First-principles data

A surface Ru atom (bonded to 9 Ru, and to I and Ti of the adsorbate; 1.1 Å below the adsorbate-free surface's top heavy atom; one of 2 alike) beside intact adsorbed TiI4 on Ru(0001) surface with a 1/4 ML p(2×2) oxygen adlayer in hcp hollow sites (surface coverage 0.99 nm⁻²) was studied in r²SCAN+rVV10 (remark: partly dissociated, with a bond stretched by over 18%; at best metastable, as a reacted form is lower; a bond of the surface opens), where its shortest bond length Ru-Ru equals 2.59 Å, its longest bond length Ru-Ru equals 2.81 Å, its bond length Ru-I (to the adsorbate) equals 2.77 Å and its bond length Ru-Ti (to the adsorbate) equals 3.06 Å.